Computed values

PtTa11N12 (space group R32), (10-10) surface / r2SCAN / surface energy per unit area 2.5 J m⁻²
tantalum aluminum carbide Ta2Al3C4 (space group P6_3/mmc) / r2SCAN / net magnetization 0.0 μ_B/atom
potassium hafnium selenide K2Hf3Se6 (space group C2/m), (10-1) facet / r2SCAN / work function φ 3.1 eV
Ca2AlNbO6 (space group Fm-3m) / r2SCAN+rVV10 / modulus of rigidity 115 GPa / Young's modulus (Y) 289 GPa
ordered Mg0.2Zn0.8Se(210) surface (space group I-4) / r2SCAN / surface energy per unit area 0.4 J m⁻²
copper beryllium tin sulfide Cu2BeSnS4 (space group I-4), (213) facet / r2SCAN (remark: may be polar) / surface energy per unit area 0.6 J m⁻²
manganese palladium telluride MnPd3Te8 (space group C2/m) / r2SCAN+rVV10 / computed electronic band gap 0.0 eV
CrZr27Te26 (space group Amm2) / r2SCAN / net magnetization 0.1 μ_B/atom